[MACE-MPA-0 (machine-learned potential)] TiCu5 (space group Cmmm): lowest optical phonon frequency at Γ (imaginary shown as negative) = 127.3 cm^-1
[SevenNet-0 (machine-learned potential)] Ba2V3O9 (space group P21): lowest optical phonon frequency at Γ (imaginary shown as negative) = 48.34 cm^-1
[HSE06] W2Co (space group Cmmm): lowest optical phonon frequency at Γ (imaginary shown as negative) = 96.80 cm^-1
[rVV10] ZrHf2S2Se4 (space group C2): lowest optical phonon frequency at Γ (imaginary shown as negative) = 51.58 cm^-1